crystal  symmetry  method  result
Zr₄VMoC₂N₂  Pmma, orthorhombic  r2SCAN  theoretical density 7.13 g/cm^3; formation energy ΔEcp relative to the most competing phases 42 meV atom⁻¹; cohesive energy of the solid 7.00 eV atom⁻¹; N(EF) 0.29 per eV per atom
Ti₂MoN₃  R3̄m, rhombohedral  r2SCAN  theoretical density 6.69 g/cm^3; formation energy ΔEcp relative to the most competing phases 104 meV atom⁻¹; cohesive energy of the solid 6.27 eV atom⁻¹; N(EF) 0.51 per eV per atom
ScHfBi₂  P3̄m1, trigonal  r2SCAN+rVV10  theoretical density 9.98 g/cm^3; formation energy ΔEcp relative to the most competing phases 27 meV atom⁻¹; cohesive energy of the solid 4.55 eV atom⁻¹; N(EF) 0.46 per eV per atom
Y₂Ge₂O₇  C2/m, monoclinic  r2SCAN  theoretical density 4.66 g/cm^3; formation energy ΔEcp relative to the most competing phases 23 meV atom⁻¹; cohesive energy of the solid 6.09 eV atom⁻¹
TiPt₅Si  P4/mmm, tetragonal  r2SCAN  theoretical density 16.40 g/cm^3; formation energy ΔEcp relative to the most competing phases -30 meV atom⁻¹; cohesive energy of the solid 6.28 eV atom⁻¹; N(EF) 0.20 per eV per atom
MAB phase Mo₂AlB₂  -  LDA  theoretical density 7.44 g/cm^3; formation energy ΔEcp relative to the most competing phases 20 meV atom⁻¹; N(EF) 0.38 per eV per atom
PtBiSb  P213  r2SCAN+rVV10  theoretical density 12.11 g/cm^3; formation energy ΔEcp relative to the most competing phases 10 meV atom⁻¹; cohesive energy of the solid 4.21 eV atom⁻¹; N(EF) 0.17 per eV per atom
PrAlO3  R-3c  r2SCAN  theoretical density 6.67 g/cm^3
RhPt₅Cu₂Al₂  Amm2, orthorhombic  r2SCAN  theoretical density 15.04 g/cm^3; formation energy ΔEcp relative to the most competing phases 35 meV atom⁻¹; cohesive energy of the solid 5.47 eV atom⁻¹; N(EF) 0.39 per eV per atom
CuBe₃AlO₅  R3m, rhombohedral  r2SCAN  theoretical density 4.10 g/cm^3; formation energy ΔEcp relative to the most competing phases 5 meV atom⁻¹; cohesive energy of the solid 6.01 eV atom⁻¹
W17InP2  P4/mmm  r2SCAN  theoretical density 16.47 g/cm^3; formation energy ΔEcp relative to the most competing phases 76 meV atom⁻¹; cohesive energy of the solid 7.24 eV atom⁻¹; N(EF) 0.47 per eV per atom
ZnAl₃₂Sn₁₅Te₁₆  P4̄, tetragonal  HSEsol  theoretical density 4.16 g/cm^3